Calculations on germanium-site hafnium ($\mathrm{Hf_{Ge}}$) in rutile germanium(IV) oxide (with the pure elements as reservoirs) with rev-vdW-DF2 with HSE06 band edges (remark: not checked against measurements) yield a ΔH$_f$ (E$_F$ = E$_{VBM}$ + E$_g$/2) of -4.11 eV and a most stable charge state with the Fermi level at midgap of 0.00 e.

With r²SCAN+rVV10 with HSE06 band edges, we obtain for selenium-site iodine ($\mathrm{I_{Se}}$) in orthorhombic GeAsSe in Pnna, #52 (with the pure elements as reservoirs) (remark: not checked against measurements) a ΔH$_f$ (E$_F$ = E$_{VBM}$ + E$_g$/2) of 1.02 eV and a most stable charge state with the Fermi level at midgap of 1 e.

With DFT-HSE06, we obtain for interstitial iron ($\mathrm{Fe_{i}}$) in wurtzite aluminium nitride in P6$_3$mc, #186 (with the pure elements as reservoirs) (remark: a lower state may be missing; a hybrid suits this metal reservoir poorly; not checked against measurements) a ΔH$_f$ (E$_F$ = E$_{VBM}$ + E$_g$/2) of 5.30 eV, a most stable charge state with the Fermi level at midgap of 1 e, a charge-state +3 formation energy (E$_F$ at the VB maximum) of 0.25 eV, a charge-state +2 formation energy (E$_F$ at the VB maximum) of 0.46 eV, a charge-state +1 formation energy (E$_F$ at the VB maximum) of 2.50 eV and a charge-state 0 formation energy (E$_F$ at the VB maximum) of 6.55 eV.

Calculations on interstitial arsenic ($\mathrm{As_{i}}$) in monoclinic ordered Sc$_{0.125}$Al$_{0.875}$N in Cm, #8 (an ordered alloy, with the pure elements as reservoirs) with r²SCAN with HSE06 band edges (remark: a lower state may be missing; not checked against measurements) yield a ΔH$_f$ (E$_F$ = E$_{VBM}$ + E$_g$/2) of 7.20 eV and a most stable charge state with the Fermi level at midgap of 0.00 e.

Calculations on interstitial argon ($\mathrm{Ar_{i}}$) in zircon-type ZrSiO$_4$ (with the pure elements as reservoirs) with rev-vdW-DF2 with HSE06 band edges (remark: a lower state may be missing; not checked against measurements) yield a ΔH$_f$ (E$_F$ = E$_{VBM}$ + E$_g$/2) of 7.03 eV and a most stable charge state with the Fermi level at midgap of 0.00 e.

With r²SCAN with HSE06 band edges, we obtain for titanium-site silver ($\mathrm{Ag_{Ti}}$) in rutile titanium(IV) oxide in P4$_2$/mnm, #136 (with the pure elements as reservoirs) (remark: not checked against measurements) a ΔH$_f$ (E$_F$ = E$_{VBM}$ + E$_g$/2) of 10.42 eV and a most stable charge state with the Fermi level at midgap of -2 e.

With r²SCAN with HSE06 band edges, we obtain for niobium-site chromium ($\mathrm{Cr_{Nb}}$) in B-diniobium pentoxide (with the pure elements as reservoirs) (remark: not checked against measurements) a ΔH$_f$ (E$_F$ = E$_{VBM}$ + E$_g$/2) of 4.46 eV and a most stable charge state with the Fermi level at midgap of 0.00 e.

With DFT-HSE06, we obtain for Rh on Sn's site in α-SnO in P4/nmm (with the pure elements as reservoirs) (remark: an unsure finite-size correction; a hybrid suits this metal reservoir poorly; not checked against measurements) a ΔH$_f$ (E$_F$ = E$_{VBM}$ + E$_g$/2) of 1.99 eV, a most stable charge state with the Fermi level at midgap of -1 e, a charge-state 0 formation energy (E$_F$ at the VB maximum) of 2.10 eV and a charge-state -1 formation energy (E$_F$ at the VB maximum) of 2.16 eV.

Calculations on As on P's site in zinc-blende GaP in F-43m (with the pure elements as reservoirs) with DFT-HSE06 (remark: not checked against measurements) yield a ΔH$_f$ (E$_F$ = E$_{VBM}$ + E$_g$/2) of 0.21 eV, a most stable charge state with the Fermi level at midgap of 0.00 e and a charge-state 0 formation energy (E$_F$ at the VB maximum) of 0.21 eV.

With rev-vdW-DF2 with HSE06 band edges, we obtain for yttrium-site tin ($\mathrm{Sn_{Y}}$) in rhombohedral yttrium oxide fluoride in R$\bar{3}$m, #166 (with the pure elements as reservoirs) (remark: not checked against measurements) a ΔH$_f$ (E$_F$ = E$_{VBM}$ + E$_g$/2) of 6.86 eV and a most stable charge state with the Fermi level at midgap of 1 e.

Calculations on zirconium-site yttrium ($\mathrm{Y_{Zr}}$) in monoclinic ordered Hf$_{0.5}$Zr$_{0.5}$O$_2$ in P2$_1$, #4 (an ordered alloy, with the pure elements as reservoirs) with r²SCAN with HSE06 band edges (remark: not checked against measurements) yield a ΔH$_f$ (E$_F$ = E$_{VBM}$ + E$_g$/2) of 0.49 eV and a most stable charge state with the Fermi level at midgap of -1 e.

With r²SCAN with HSE06 band edges, we obtain for interstitial molybdenum ($\mathrm{Mo_{i}}$) in diamond (carbon) (with the pure elements as reservoirs) (remark: a lower state may be missing; not converged with the cell's size; not checked against measurements) a ΔH$_f$ (E$_F$ = E$_{VBM}$ + E$_g$/2) of 19.39 eV and a most stable charge state with the Fermi level at midgap of 0.00 e.

With DFT-HSE06, we obtain for hafnium-site tantalum ($\mathrm{Ta_{Hf}}$) in 1T-hafnium(IV) sulfide in P$\bar{3}$m1, #164 (with the pure elements as reservoirs) (remark: a hybrid suits this metal reservoir poorly; not checked against measurements) a ΔH$_f$ (E$_F$ = E$_{VBM}$ + E$_g$/2) of 1.83 eV, a most stable charge state with the Fermi level at midgap of 1 e, a charge-state +1 formation energy (E$_F$ at the VB maximum) of 0.91 eV, a charge-state 0 formation energy (E$_F$ at the VB maximum) of 2.39 eV and a charge-state -1 formation energy (E$_F$ at the VB maximum) of 4.10 eV.

With DFT-HSE06, we obtain for hafnium-site boron ($\mathrm{B_{Hf}}$) in m-hafnium(IV) oxide (with the pure elements as reservoirs) (remark: a hybrid suits this metal reservoir poorly; not checked against measurements) a ΔH$_f$ (E$_F$ = E$_{VBM}$ + E$_g$/2) of 5.39 eV, a most stable charge state with the Fermi level at midgap of -1 e, a charge-state +3 formation energy (E$_F$ at the VB maximum) of 4.60 eV and a charge-state -1 formation energy (E$_F$ at the VB maximum) of 8.23 eV.

Calculations on interstitial tantalum ($\mathrm{Ta_{i}}$) in α-diarsenic triselenide (in the growth that favours it most, with chemical potentials relative to the elements of -2.36 eV for Ta) with r²SCAN+rVV10 with HSE06 band edges (remark: a lower state may be missing; not checked against measurements) yield a ΔH$_f$ (E$_F$ = E$_{VBM}$ + E$_g$/2) of 2.68 eV.

With r²SCAN with HSE06 band edges, we obtain for interstitial magnesium ($\mathrm{Mg_{i}}$) in 4H-carborundum in P6$_3$mc, #186 (with the pure elements as reservoirs) (remark: a lower state may be missing; not checked against measurements) a ΔH$_f$ (E$_F$ = E$_{VBM}$ + E$_g$/2) of 5.16 eV and a most stable charge state with the Fermi level at midgap of 2 e.